Simulation summary

Hg1 S2 Se1 Zn2 (P3m1) | MACE-MPA-0 (machine-learned potential) | volume 23.4 Å³/atom